First-principles data

Formula; Method; Remark; lg(k_rev/s⁻¹) at 300 °C, site-normalised, unit coverages
surface reaction CNH2_ads → NH2_ads + C_ads over Mo(111); harmonic transition-state theory on RPBE//rev-vdW-DF2; a lower minimum than the products' lies just after the saddle; 0.4